According to r2SCAN, silver at the magnesium position in chalcopyrite magnesium germanium phosphide (x_Ag = 25%) has a lattice constant a of 5.794 Å, a unit-cell parameter c of 10.39 Å, an avg. dopant–NN distance (4 neighbors) of 2.494 Å and a ΔV_atom/V_atom of -1.131 %.